Computed values

When the decomposition of surface-bound SiHCl to surface-bound SiH and chlorine adatom on Rh(100) is calculated with harmonic transition-state theory on RPBE//rev-vdW-DF2 (remark: the saddle is mainly another motion than the bond's breaking), the log10 of the forward rate constant in s⁻¹ (200 °C) is 12.1, the log10 of the forward rate constant in s⁻¹ (300 °C) is 12.1, the log10 of the forward rate constant in s⁻¹ (400 °C) is 12.1 and the log10 of the backward rate constant in s⁻¹ (300 °C, per site at unit coverages) is 2.5.
When the reaction MoCp2Cl2* → MoCp2Cl* + Cl* on Mo(110) precovered with 6.8 Cl per nm² (1.75 nm² cell) is calculated with harmonic transition-state theory on r2SCAN+rVV10//rev-vdW-DF2 (remark: the same calculation in rev-vdW-DF2 missed its lab check on clean surfaces' barriers; an adsorbed state may be short-lived; no saddle, as the path falls straight to the products; may be too fast, as any rise to the separated fragments isn't counted), the log10 of the forward rate constant in s⁻¹ (200 °C) is 9.5, the log10 of the forward rate constant in s⁻¹ (300 °C) is 10.0 and the log10 of the forward rate constant in s⁻¹ (400 °C) is 10.3.
We ran harmonic transition-state theory on optB88-vdW//rev-vdW-DF2 on the decomposition of surface-bound N2H4 to surface-bound NH2NH and H on Ru(0001) with 5.9 coadsorbed C2H5 per nm² (slab cell with a surface area of 1.02 nm²) (remark: the same calculation in rev-vdW-DF2 missed its lab check on clean surfaces' barriers) and found that its log10 of the forward rate constant in s⁻¹ (200 °C) is 8.8, its log10 of the forward rate constant in s⁻¹ (300 °C) is 9.6, its log10 of the forward rate constant in s⁻¹ (400 °C) is 10.2 and its log10 of the backward rate constant in s⁻¹ (300 °C, per site at unit coverages) is 0.9.
We ran harmonic transition-state theory on RPBE//rev-vdW-DF2 on the surface dissociation step AlH(CH3)F* + * → AlH(CH3)* + F* on Al/Ru-terminated RuAl(110) and found that its log10 of the forward rate constant in s⁻¹ (200 °C) is 8.1, its log10 of the forward rate constant in s⁻¹ (300 °C) is 9.2, its log10 of the forward rate constant in s⁻¹ (400 °C) is 9.9, its log10 of the backward rate constant in s⁻¹ (300 °C, per site at unit coverages) is 13.1 and its log10 of the reaction probability per collision from the gas (300 °C) is 0.0.